Simulation summary

According to r2SCAN+rVV10, the BF$_3$ + bare TiN(111) (Ti-terminated) system (molecular adsorption, coverage 1.08 nm⁻²) (remark: this method missed its lab check; the slab's magnetism is unchecked; the slab's magnetism is probably much exaggerated) has an adsorbate binding energy E$_b$ (more negative = stronger binding) of -1.81 eV.
At the r2SCAN+rVV10 level, monoclinic (P21/c) HfO2 with Si on 6.25% of the cation sites (clamped to the polar phase's (001) plane at -1% biaxial strain, in its own lowest orientation, one quasi-random Hf30Si2O64 cell) (remark: not checked against measurements; the monoclinic phase is strongly distorted) shows a theoretical band-gap energy (counting any defect levels) of 4.77 eV.
At the harmonic transition-state theory on optB88-vdW//rev-vdW-DF2 level, O–P bond cleavage in adsorbed PO, leaving O* and P*, on NiSi$_2$(111) with Si termination (remark: the same calculation in rev-vdW-DF2 missed its lab check on barriers) shows a log10 of the forward rate coefficient in s⁻¹ at 200 °C of 5.6, a log10 of the forward rate coefficient in s⁻¹ at 300 °C of 7.0, a log10 of the forward rate coefficient in s⁻¹ at 400 °C of 7.9 and a log10 of the backward rate constant in site⁻¹ s⁻¹ at 300 °C and unit coverages of 6.8.
According to rev-vdW-DF2//r2SCAN+rVV10, MoOF4 adsorbed on OH-covered wurtzite CoO(0001) (5.7 bridging OH/nm²) as a model for the native oxide on Co (1.40 nm² supercell) (remark: not checked against measurements; includes a rearrangement of the surface; this method nearly closes the oxide's gap) has a ΔE$_{ads}$ for the molecularly adsorbed state (negative = stable) of -2.55 eV.
According to LAK on r2SCAN geometries, a Zn atom (bonded to 3 O; 2.64 Å from the defect) at interstitial H (charge +1; as a hydroxyl; nearest metals Zn at 2.4 Å, Ga at 2.5 Å, Zn at 2.6 Å, Zn at 2.8 Å and Zn at 2.9 Å) in amorphous In-Ga-Zn oxide (In:Ga:Zn = 1:3:6) (remark: such values missed their lab check; a learned potential made the glass) has a C_Q(⁶⁷Zn) of 58.4 MHz.
According to ωB97M-V//ωB97X-D3(BJ), the gas-phase dissociation Nb(SH)5⁻ → Nb(SH)4 + SH⁻ (remark: not checked against measurements) has a fragmentation energy at 0 K of 2.75 eV.
According to HSE06+D3(BJ)//r2SCAN+rVV10, W_2 cluster on 1L-MoSe$_2$ (lowest-energy structure found, unreacted with the surface) (remark: the same calculation in r2SCAN+rVV10 missed its lab check; rests on an intact structure that is metastable against reacting with the surface) has an energy gain per atom on clustering of isolated adatoms (positive if clustering is favourable) of 1.14 eV, a dissociation energy for loss of one atom as an isolated adatom of 2.28 eV and an energy released per atom on forming the adsorbed cluster from free gas-phase atoms (positive if exothermic) of 2.92 eV.
At the HSE06 on r2SCAN geometries level, an O atom (bonded to 3 In; 3.59 Å from the defect) at an O vacancy (charge 0; the missing O was bonded to 1 In and 2 Ga; nearest metals Ga at 1.6 Å, In at 1.7 Å, Ga at 2.4 Å, Zn at 2.6 Å and In at 3.4 Å) in amorphous oxide with a metal composition of In:Ga:Zn = 3:1:1 (remark: such values missed their lab check; a learned potential made the glass) shows a NQCC C_Q for ¹⁷O of 3.43 MHz.
According to DFT (r2SCAN), Gd on the Zr site (GdZr) in ordered Hf$_{0.5}$Zr$_{0.5}$O$_2$ (#4) (alloy with ordered site occupancies) has a number of unpaired electrons outside 4f shells in charge state +1 of 0.0, a number of unpaired electrons outside 4f shells in charge state 0 of 1 and a number of unpaired electrons outside 4f shells in charge state -1 of 0.0.
According to DFT (r2SCAN), a Ga atom (neighbours O at 1.81, 1.85 and 1.94 Å; nearest metal Ga at 2.97 Å; 1.79 Å from the defect) with the most spin in its sphere at an O vacancy holding two H (charge +1; as H2; the missing O was bonded to 1 In and 2 Ga; nearest metals Ga at 1.8 Å, In at 2.1 Å, Ga at 3.0 Å, Ga at 3.0 Å and Ga at 3.2 Å) in amorphous indium-gallium oxide (1:1 In:Ga) (remark: not checked against measurements; a learned potential made the glass; it may ionize in a larger cell; this method's Ga and In couplings were 30 to 70% too small in two measured radicals; the isotropic part lacks core polarization; this form is never the stable one in HSE06) has a Ga-69 isotropic HFCC of 1839 MHz, a smallest-magnitude ⁶⁹Ga A-tensor principal value of 1783 MHz, a ⁶⁹Ga HFC tensor principal value of intermediate magnitude of 1784 MHz and a largest-magnitude principal value of the ⁶⁹Ga hyperfine tensor of 1949 MHz.
According to ωB97M-V with measured sublimation enthalpies and rev-vdW-DF2's formation energy of the solid, the reaction 2 NiCp2(g) + SiHCl3(g) + 3 H2(g) → Ni2Si(s) + 4 CpH(g) + 3 HCl(g) (remark: this method missed its lab check) has a ΔH$_r$ at 298 K of -0.90 eV.
At the r2SCAN ΔSCF level, the complex formed by an O vacancy and Li on the Zn site (VO–LiZn) in indium gallium zinc oxide (#10) (Ga and Zn ordered in rows, charge -1, on the O site with 1 Zn at 1.98 Å and 3 In at 2.15 to 2.17 Å, atom: O with 2 Ga at 1.86 to 2.10 Å, 1 Li at 1.92 Å and 1 Zn at 1.95 Å, 1.9 Å from the defect) (remark: such values missed their lab check) shows an O 1s XPS chemical shift vs. the equivalent site in the defect-free crystal of -0.69 eV, an O 1s binding energy minus its site-averaged value in the defect-free lattice of -0.62 eV, an O 1s initial-state CLS vs. the equivalent site in defect-free bulk of -0.74 eV and a final-state contribution to the O 1s core-level shift relative to the same site in the perfect crystal of 0.05 eV.
According to HSE06 on r2SCAN geometries, a Zn atom (bonded to 4 O and 1 H; to 5 O without the defect; 2.06 Å from the defect) at an O vacancy holding one H (charge +1; as H on metal; the missing O was bonded to 2 In and 2 Zn; nearest metals Zn at 2.0 Å, Zn at 2.1 Å, In at 2.1 Å, In at 2.4 Å and Zn at 3.4 Å) in amorphous indium-zinc oxide (1:2 In:Zn) (remark: such values missed their lab check; a learned potential made the glass) has a C_Q(⁶⁷Zn) of 24.8 MHz.
According to DFT (r2SCAN), the CsCl-type RuAl(110) / 7 atomic planes of Ti-terminated rock-salt TiN(111) / CsCl-type RuAl(110) junction (listed from the bottom up, matched at 6:10:6 surface cells, strained by up to 1.6%, each crystal's close-packed rows turned from the last one's by 19° then 19°) (remark: this method missed its lab check; an idealized interface) has a work of adhesion between the TiN and the upper RuAl of 4.71 J/m².
According to RPBE on rescaled r2SCAN geometries, a free-standing 0.47 nm thick (111) film of Al3Sc (Pm-3m) (2 atomic layers) (remark: not checked against measurements) has an energy per atom relative to the bulk crystal at 0 K of 0.544 eV/atom and an excess energy normalized by the nominal surface area at 0 K of 1.18 J/m².
At the DD-PBE0 level, an O vacancy in amorphous Ga-Zn oxide (Ga:Zn = 2:1) (168-atom sample no. 8, Fermi level at the conduction band minimum, against ½O2) (remark: a learned potential made the glass; not checked against measurements; corrected for the glass's own relaxation) shows a formation energy E^f[X^q] of the lowest-energy site, q = +2 of 4.81 eV.
According to DFT-PBEsol, indium diffusion along the Σ5 (210)[001] symmetric tilt grain boundary in fcc copper (remark: the same calculation in r2SCAN missed its lab check) has a segregation energy, E$_{seg}$, with respect to the most stable bulk site in Cu (negative for attraction) of -0.95 eV.
According to DD-RSH-CAM, P on the O site (PO) in hafnon (hafnium(IV) silicate) has a nearest-neighbor P-O distance (charge state +5) of 1.53 angstrom, an off-centre displacement of the P atom at charge +5 of 1.41 angstrom, a nearest-neighbor P-O distance (charge state +1) of 1.73 angstrom, an off-centre displacement of the P atom at charge +1 of 0.71 angstrom, a nearest-neighbor P-Si distance (charge state 0) of 2.05 angstrom and an off-centre displacement of the P atom at charge 0 of 0.13 angstrom.
At the optB88-vdW//rev-vdW-DF2 level, the reaction 1/2 [Cu(iPr-amd)]2(g) + 25/6 [AlH(CH3)2]2(g) → CuAl2(s) + 1/3 Al(iPr-amd)(CH3)2(g) + 2/3 AlH2(iPr-amd)(g) + 16/3 Al(CH3)3(g) + 7/2 H2(g) (iPr-amd: N,N'-diisopropylacetamidinate) (remark: this method missed its lab check, putting depositions too far uphill) shows a ΔE$_{rxn}$ (electronic) of 1.19 eV, a Gibbs free energy of reaction at 200 °C and 1 bar partial pressure of each gas of -2.79 eV, a Gibbs free energy of reaction at 300 °C and 1 bar partial pressure of each gas of -3.55 eV and a Gibbs free energy of reaction at 400 °C and 1 bar partial pressure of each gas of -4.31 eV.
According to harmonic transition-state theory on RPBE//rev-vdW-DF2, the transfer of one hydrogen atom from adsorbed Mo(NH$_3$)F$_6$ to the Mo/N-terminated β-Mo$_2$N(001) surface to leave adsorbed Mo(NH$_2$)F$_6$ (remark: the barrier may be too low, as DFT didn't follow the whole path) has a log10 of the forward rate coefficient in s⁻¹ at 200 °C of -9.2, a log10 of the forward rate coefficient in s⁻¹ at 300 °C of -5.7, a log10 of the forward rate coefficient in s⁻¹ at 400 °C of -3.2 and a log10 of the backward rate constant in site⁻¹ s⁻¹ at 300 °C and unit coverages of -2.4.
At the r2SCAN with HSE06 band edges level, Ti on the Al site (TiAl) in ordered Ga$_{0.125}$Al$_{0.875}$N (#8) (ordered compound, not a random alloy, Wyckoff site 4b, 4 × N at d$_{avg}$ = 1.89 Å) (remark: this method missed its lab check on levels) shows a zero-phonon line for hole capture in charge state 0 of 3.84 eV, a lattice relaxation energy for hole capture by the 0 charge state of 0.78 eV, a ⟨ħω⟩ (h⁺ capture, initial q = 0) of 84 meV, a lower bound on the electron–phonon coupling strength (Huang–Rhys S) for hole capture at defect charge 0 of 9.2, a classical energy barrier for hole capture by multiphonon emission at charge 0 of 2.99 eV and an emission linewidth at room temperature for hole capture by the 0 charge state of 0.63 eV.
At the r2SCAN molecular dynamics level, one impact of a neutral 15 eV He atom on pristine tungsten (100) surface (normally incident, aimed 0.90 Å from a top-layer W atom and 1.31 Å from one 1.5 Å deep, substrate temperature 0 K, depths relative to the highest substrate atom, negative above it) (remark: one trajectory, not a mean) shows a kinetic energy of the substrate at t = 0.5 fs of 0.00 eV, a kinetic energy of the substrate at t = 2.9 fs of 0.00 eV, a kinetic energy of the substrate at t = 5.3 fs of 0.00 eV, a kinetic energy of the substrate at t = 7.8 fs of 0.00 eV, a kinetic energy of the substrate at t = 10.6 fs of 0.06 eV and a kinetic energy of the substrate at t = 11.2 fs of 0.12 eV.
According to PBE0-D3(BJ)//ωB97X-D3(BJ), the gas-phase reaction Mo(CO)5 + B(OH)(OSiH3)2 → MoH(OB(OSiH3)2)(CO)5 (second reactant: a molecular model of boron's hydroxyl; surface modeled: silica) (remark: not checked against measurements; the product's new H bridges the metal and a ligand's carbon) has a reaction enthalpy ΔH$_r$ (298 K) of 32.7 kJ mol⁻¹.
According to LDA on r2SCAN+rVV10 geometries, a free-standing (101)-oriented anatase TiO$_2$ film (I41/amd, 4 cation layers thick) (2×1 cell, with 1 × (O replaced by 2 F) on each face per 39 Å² cell) (remark: not checked against measurements; these methods wrongly put other TiO2 phases below rutile) has an energy relative to the bulk rutile (P42/mnm) phase and free HF and H2O at 0 K of 8.6 meV per cation and an energy of the bulk counterpart above bulk rutile (P42/mnm) of -35.8 meV per cation.
According to DFT-PBEsol, dual cation-doped m-Hf$_{0.5}$Zr$_{0.5}$O$_2$ (P21/c) with La on 3.12% and Gd on 3.12% of cation sites and charge-compensating vacancies on 1.56% of O sites (zero stress, one Hf$_{15}$Zr$_{15}$LaGdO$_{63}$ special quasirandom structure (SQS)) (remark: not checked against measurements) has a one third of the trace of the optical dielectric tensor of 5.09.
At the r2SCAN+rVV10 level, the reaction HfCl4 → HfCl3* + Cl* on HfO$_2$(-111) (monoclinic, hydroxylated, terminal OH 2.3/nm², bridging OH 2.3/nm²) (1.31 nm² supercell) (remark: other bonds change too) shows a d$_{TS}$(Hf–O) of the bond formed in the reaction of 2.15 angstrom, a d$_{TS}$(Cl–Hf) of the bond formed in the reaction of 2.45 angstrom, a d$_{TS}$(Hf–Cl) of the bond cleaved in the reaction of 3.57 angstrom and a lower bound for the imaginary normal-mode frequency of the first-order saddle point of 99 cm⁻¹.
According to ωB97X-D3(BJ), the gas-phase abstraction Ru(EtCp)2 + CH3 → Ru(cyclo[C(CH2CH2)CHCHCHCH])(EtCp) + CH4 has a length of the reacting C–H bond in the first reactant of 1.10 angstrom, a Mayer bond order in reactant 1 of the C–H bond involved in the reaction of 0.97, a Hirshfeld charge of Ru in the first reactant of 0.30 e and a Hirshfeld charge of the reaction-site C atom in the first reactant of -0.12 e.
At the DFT (r2SCAN) level, InAs (F-43m) with Bi on 6.25% of the As sites (1.1×10²¹ cm⁻³) (periodic array of neutral dopants, at the undoped r2SCAN+rVV10 lattice, no spin-orbit coupling) (remark: the same calculation in HSE06 missed its lab check) shows a theoretical E$_g$(doped) − E$_g$(undoped), taken between host-like band edges of -0.069 eV.
At the a mean-field microkinetic model on optB88-vdW//rev-vdW-DF2 (worse than guessing on published processes) level, Ir growth on Ir(211) by thermal ALD, half-cycle A: Ir(CH$_2$CHCH$_2$)$_3$, half-cycle B: HCOOH (doses: 10 Pa for 2 s then 100 Pa for 10 s, with 5 s purges) (remark: this model missed its lab check; every site acts as a step edge in the model; the precursor already loosens a ligand as it lands; the model has no sink for the precursor's carbon, so any that stays limits growth; no growth of Ir, with solid C favoured; that may be false, as this functional puts deposition too far uphill; a gap in growth may be false, as a full layer can jam in the model) shows a net Ir GPC at 200 °C of 0.00 atoms/nm².
At the scalar-relativistic MP2 level, an isolated system of one neutral tellurium atom and one neutral lead atom (lowest state found, head-on (180° c.m. scattering), c.m. energies) (remark: not checked against measurements) shows a distance of closest approach r$_0$ at E = 300 eV of 1.049 angstrom.
According to rev-vdW-DF2, CH$_3$CCHC(CH)O on the (321) surface of molybdenum has a Bader charge on the adsorbate (net) of -2.17 e, an adsorption-induced work function shift Δφ for a surface area of 1.11 nm² per adsorbate of -0.29 eV and a highest adsorbate normal-mode frequency (harmonic approximation) of 2969 cm⁻¹.
According to transition-state theory on ωB97M-V//r2SCAN+rVV10, the reaction OH* + FC6H4NH2 → C6H5FN* + H2O on amorphous SiO$_2$ with 4.1×10¹⁴ OH/cm² (1.45 nm² supercell, gas pressure 10 Pa) (remark: r2SCAN+rVV10 missed its lab check on sticking probabilities; one patch of a glass that a learned potential made; the slab has a lower form) has a log₁₀ of the net reaction rate per surface site (s⁻¹) at 150 °C, side reactions ignored of -7.9, a log₁₀ of the net reaction rate per surface site (s⁻¹) at 250 °C, side reactions ignored of -6.7, a log₁₀ of the net reaction rate per surface site (s⁻¹) at 350 °C, side reactions ignored of -5.8 and a log₁₀ of the net reaction rate per surface site (s⁻¹) at 450 °C, side reactions ignored of -5.2.